{"formula": "amorphous InGaZnO4 (cooled at 270 K/ps)", "case": "Ga atom (bonded to 4 O; 3.88 Å from the defect) at an O vacancy (charge +2; the missing O was bonded to 1 In and 2 Zn; nearest metals Zn at 1.9 Å, Zn at 2.3 Å, In at 2.4 Å, Zn at 3.3 Å and In at 3.3 Å)", "xc": "r2SCAN", "remark": "not checked against measurements; a learned potential made the glass; without the cell's charged background, about 0.2 eV higher per unit of positive charge; with the core hole its sign may differ", "Ga 1s binding energy shift in the initial-state approximation, relative to the Ga mean in the pristine film [eV]": 0.20, "initial-state gallium 1s core-electron binding energy minus that of the same atom without the defect [eV]": -0.03}